compound, space group, case, theory, r2SCAN BTE lattice thermal conductivity along c at room temperature [W/m-K]
MoSI, F-43m, temperature: 300, r2SCAN, 4.19
InNaSb4, Pnma, temperature: 300, r2SCAN, 0.30